Computed values

NaHoS2 in No. 166 by DFT-PBEsol (remark: not the ground state) => largest spin moment on one atom 3.820 μB
RbCrTeO6 in No. 149 by DFT (LDA) => largest spin moment on one atom 0.919 μB
TlCdCrBr6 in No. 149 by hybrid DFT (HSE06) => largest spin moment on one atom 3.030 μB
Ca2CoI6 in No. 162, at 1 GPa by MVS => largest spin moment on one atom 2.595 μB